Simulation summary

Task: estimate the RPBE at r2SCAN's lattice result for Fe on Ga's site next to interstitial H in wurtzite GaN (space group P63mc) (charge 0, Cs symmetry).
Answer: bond length r(H–N) in the defect centre 1.035 Å

Task: estimate the RPBE at r2SCAN's lattice result for interstitial H in beta-Si3N4 (space group No. 176) (C3-symmetric defect with net charge +1).
Answer: bond length r(H–N) in the defect centre 1.088 Å and d(H···N) from the defect H to the closest acceptor it faces 1.614 Å